Task: estimate the r2SCAN ΔSCF on r2SCAN+rVV10 geometries result for a surface Co atom (bonded to 9 Co, and to N of the adsorbate; level with the adsorbate-free surface's top heavy atom; one of 2 alike) beside reacted NF3 (split into N (on Co) and 3 × F (on Co)) on adsorbate-free Co (0001) facet (coverage 1.19 × 10¹⁴ cm⁻²) (remark: its lab check passed, but had no case like this; other products may be lower; about the mean of a spin-split line).
Answer: core-level Co 2p3/2 binding-energy shift (relative to the substrate's own line) 0.18 eV, initial-state part of the Co 2p3/2 shift (relative to the substrate's own line) 0.17 eV and final-state (screening) part of the Co 2p3/2 shift (relative to the substrate's own line) 0.01 eV